DFT results

hybrid DFT (HSE06) gives CrIr2Zn (P4/mmm) a calculated band gap of 0.00 eV.

hybrid DFT (HSE06) gives full-Heusler Ba₂AuSb a calculated band gap of 0.98 eV.

DFT-LDA predicts that Zr6AlGaN2 (Amm2) has a calculated band gap of 0.00 eV.

hybrid DFT (HSE06) predicts that a (11-20) film of In₂AuCoSb₂ (about 9 Å thick (on the ordered crystal's own axes), with Ga for the outermost In) has a calculated band gap of 0.00 eV.

hybrid DFT (HSE06) gives the (100) surface of Cd3Zn2S2Te3 (Imm2) (4.3 Å film) a calculated band gap of 2.16 eV.

DFT (r2SCAN) gives Ni₅Sn (Cmmm, orthorhombic) a calculated band gap of 0.00 eV.

r²SCAN+rVV10 predicts that a (001)-oriented MnCo₅Ga₆ surface (Immm, orthorhombic) (6.0 Å film) (remark: doubtful) has a calculated band gap of 0.00 eV.

r²SCAN+SOC predicts that the (10-10) surface of Sc2ZrN3 (P-3m1) (5.5 Å film) has a calculated band gap of 0.00 eV.

hybrid DFT (HSE06) predicts that a (112̄0)-oriented Ni₂AgCuAl₆ surface (P3m1, trigonal) (4.1 Å film) has a calculated band gap of 0.00 eV.

DFT (PBEsol) predicts that a (110)-oriented Sc₅SnBi₄ surface (I4/m, tetragonal) (13.2 Å film) has a calculated band gap of 0.00 eV.

DFT (PBEsol) gives CuTa2O6 (P-1) (remark: not the ground state) a calculated band gap of 0.22 eV. Experiment gives CuTa2O6 (phase not stated) a band gap of 2.4 eV.

HSE12s predicts that Y2BiSbO6 (R3) has a calculated band gap of 4.51 eV.

HSE06+D3 gives NbVO₅ (P2₁/m, monoclinic) a calculated band gap of 3.43 eV.

hybrid DFT (HSE06) predicts that a (110)-oriented TiRu₂Pt₂Al₃ surface (P4mm, tetragonal) (10.9 Å film) has a calculated band gap of 0.00 eV.

hybrid DFT (HSE06) gives the (110) surface of Sc4AuGa3 (P4/mmm) (4.7 Å film) a calculated band gap of 0.00 eV.

hybrid DFT (HSE06) gives the (100) surface of Pd5Au2Sb (I4/mmm) (8.2 Å film) a calculated band gap of 0.00 eV.

DFT (r2SCAN) gives a (100)-oriented Y₂HfRh₂ surface (P4/mbm, tetragonal) (6.9 Å film) a calculated band gap of 0.00 eV.

hybrid DFT (HSE06) predicts that a (001)-oriented MgY₂Te₄ surface (C2/m, monoclinic) (13.1 Å film) has a calculated band gap of 0.68 eV.

hybrid DFT (HSE06) predicts that the (100) surface of Be2SnSiP4 (I-4) (13.1 Å film) has a calculated band gap of 0.24 eV.

hybrid DFT (HSE06) gives the (010) surface of Au2AgIn2 (Pmmn) (9.3 Å film) a calculated band gap of 0.00 eV.

hybrid DFT (HSE06) gives a (010)-oriented BaMgO₂ surface (Pnma, orthorhombic) (5.2 Å film) a calculated band gap of 3.14 eV.

HISS gives a (100) film of Mg₂ScSn₃ (about 9 Å thick ({110} on the underlying tetragonal axes), with In for the outermost Mg) a calculated band gap of 0.00 eV.

DFT (PBEsol) predicts that the (100) surface of Hg5S3Se2 (C2) (18.9 Å film) has a calculated band gap of 0.33 eV.

hybrid DFT (HSE06) gives Ag₂ZnGeS₄ (Pmn2₁, orthorhombic) a calculated band gap of 1.90 eV. Measurements on Ag2ZnGeS4 (tetragonal, I-42m) find a band gap of 2.5 eV.